First-principles data

BaAl2Hf2O8 [P-3] was studied in HSEsol, where its calculated energy gap equals 5.7 eV.

Within SevenNet-0 (machine-learned potential), Lu3O8 [P-62m] (remark: without LO-TO splitting) is found to have an ω_max(Γ) of 821 cm⁻¹.

TiVGe2 [Pmm2] (-3% biaxial strain in the (100) plane) was studied in LAK, where its D(E) averaged from about 0.2 eV below to about 0.2 eV above EF equals 0.672 states/eV per atom and its average band velocity magnitude at EF equals 3.608 10⁵ m/s.

C4H12Br4CuN2 [C2/c] (under 3 GPa) was studied in HISS, where its calculated energy gap equals 2.6 eV.